Mg3Ti3In2 (Amm2) / r2SCAN / net magnetic moment μ 0.54 Bohr magnetons per atom
Sr2NiAuN (P4/mmm) / r2SCAN / bulk resistivity times mean free path along the axis where the product is largest 32.1 ×10⁻¹⁶ Ω m²
NpMgPd6 (P4/mmm) / r2SCAN / ΔE_f -0.61 eV atom⁻¹
CaGeSi (P2/m) / r2SCAN / Ca 3d partial density of states at the Fermi level per eV per Ca atom 0.26 / Ge 4s partial density of states at the Fermi level per eV per Ge atom 0.024 / Ge 4p partial density of states at the Fermi level per eV per Ge atom 0.081 / Si 3p partial density of states at the Fermi level per eV per Si atom 0.065